* V<sub>2</sub>CrMn<sub>3</sub> (P4/mmm): r2SCAN resistivity–mean free path product along the worst axis 15.5 ×10⁻¹⁶ Ω m², degree of spin polarization of the current 95 %
* CrMnFeGa (F-43m): r2SCAN normalized volume derivative of the magnetic moment, (V/M)(dM/dV) 0.92, hydrostatic bulk modulus 132 GPa
* NaTmGeO<sub>4</sub> (Pnma): r2SCAN (remark: 4f levels left out) band gap pressure coefficient 34.4 meV/GPa, calculated dE_g/d ln V -3.54 eV, hydrostatic bulk modulus 103 GPa
* Gd<sub>2</sub>VO<sub>4</sub>(PO<sub>4</sub>) (I-4m2): r2SCAN average Bader volume per Gd atom 13.9 Å³, average Bader volume per V atom 7.3 Å³, average Bader volume per P atom 2.8 Å³, average Bader volume per O atom 14.9 Å³
* Sr8Ca2Mg (C2/m): r2SCAN crystal density 2.41 g/cm³
* Li<sub>3</sub>MnSiO<sub>4</sub>(CO<sub>3</sub>) (P2<sub>1</sub>/m): r2SCAN+U mean atoms-in-molecules (AIM) charge on Li 0.91 e, mean atoms-in-molecules (AIM) charge on Mn 1.88 e, mean atoms-in-molecules (AIM) charge on Si 3.31 e, mean atoms-in-molecules (AIM) charge on C 2.35 e, mean atoms-in-molecules (AIM) charge on O -1.47 e
* Rb<sub>2</sub>Np<sub>2</sub>SnSe<sub>6</sub> (C2/m): r2SCAN+rVV10 shifted to the HSE06 gap RI (λ = 589 nm, ⊥ ab plane) 2.38, refractive index n at 26° from [010] (λ = 589 nm) 2.66, n (λ = 589 nm, E at 26° to a) 2.79
* Mg2CuSi (Amm2): r2SCAN Drude plasma energy ħΩ_p 6.29 eV, RMS Fermi velocity 9.36 ×10⁵ m/s, product of resistivity and mean free path 12.7 ×10⁻¹⁶ Ω m², lowest Drude plasma frequency 4.83 eV, ω<sub>p</sub>,max 8.08 eV, ρ<sub>0λ</sub> along the best axis 8.57 ×10⁻¹⁶ Ω m²
* D03 Ta<sub>3</sub>W (Fm-3m): r2SCAN Ta-5d N(E<sub>F</sub>) per eV per Ta atom 0.87, W-5d N(E<sub>F</sub>) per eV per W atom 0.72
* K<sub>3</sub>DyV<sub>2</sub>O<sub>8</sub> (P-3m1): r2SCAN average Bader volume per K atom 19.5 Å³, average Bader volume per Dy atom 13.4 Å³, average Bader volume per V atom 7.5 Å³, average Bader volume per O atom 17.6 Å³
* Hf<sub>2</sub>AuP (R-3m): r2SCAN L* value 76, CIE 1976 a* coordinate 3, CIELAB b* 7, metric chroma C*<sub>ab</sub> 8
* LaCuAuSi<sub>2</sub> (I-4m2): r2SCAN heat of formation -0.66 eV per atom